When AlRhPdZn in F-43m is calculated with SCAN+rVV10, the density of states within about 0.2 eV of the Fermi level is 0.394 states/eV per atom and the mean Fermi velocity is 5.632 10⁵ m/s.
We ran PET-OMat-S (machine-learned potential) on Ga2BP3 in I-4m2 and found that its volume is 17 Å³/atom.
When Ti2Ru in I4/mmm is calculated with SCAN, the volume is 15 Å³/atom.
When MgCdInBi in Pmmm (-1.6% uniaxial strain along [001]) is calculated with r²SCAN, the volume is 25 Å³/atom.